[r2SCAN] Cu7Cd (Fm-3m), at 10 GPa: volume = 11.8 Å³/atom